Computed values

compound; symmetry; method; result
ScWB2; P2/c; r2SCAN; "volume-normalised absorption cross-section of a small spherical particle in water over 400–700 nm 12 μm²/μm³; volume-normalised absorption cross-section of a small spherical particle in water over 700–1350 nm 5.4 μm²/μm³"
C12H11ClO; Cc; r2SCAN+rVV10 shifted to the HSE06 gap; "c-axis refractive index at 589 nm 1.58; refractive index n at 589 nm for polarisation normal to (100) 2.19; refractive index at 589 nm for light polarized along b 2.23"
VRh2Zn; Fm-3m; r2SCAN; "real part ε1 of the complex permittivity for 633 nm light 11; imaginary part of the dielectric constant at a wavelength of 633 nm 27"
CsCr(PO4)2; P-3; r2SCAN+U; "shortest P–O distance 1.50 Å; shortest Cr–O distance 1.87 Å; shortest Cs–O distance 3.12 Å"